Al₃Sc (Pm-3m, No. 221), bound N–vacancy pair, with the vacancy on the Sc site,
functional: PBEsol on rescaled r2SCAN geometries
remark: not checked against measurements
log₁₀(N_vac/N_host) for a trapped N fraction of 0.5 at T = 100 °C: -3.5
log₁₀(N_vac/N_host) for a trapped N fraction of 0.5 at T = 400 °C: -2.3
log₁₀(N_vac/N_host) for a trapped N fraction of 0.5 at T = 800 °C: -1.8

AuAl₂ (Fm-3m, No. 225), bound N–vacancy pair, with the vacancy on the Al site,
functional: RPBE on rescaled r2SCAN geometries
remark: not checked against measurements
log₁₀(N_vac/N_host) for a trapped N fraction of 0.5 at T = 100 °C: -16.9
log₁₀(N_vac/N_host) for a trapped N fraction of 0.5 at T = 400 °C: -9.2
log₁₀(N_vac/N_host) for a trapped N fraction of 0.5 at T = 800 °C: -5.6

TiAl3 (I4/mmm), N trapped at a vacancy of Al, the lowest of the inequivalent Al sites
functional: RPBE on rescaled r2SCAN geometries
remark: not checked against measurements
log₁₀(N_vac/N_host) for a trapped N fraction of 0.5 at T = 100 °C: -13.9
log₁₀(N_vac/N_host) for a trapped N fraction of 0.5 at T = 400 °C: -8.0
log₁₀(N_vac/N_host) for a trapped N fraction of 0.5 at T = 800 °C: -5.3